tetragonal Ba₂CuScO₄ [P4/mmm], (100) surface / r2SCAN+U+rVV10 / surface energy 1.12 J/m2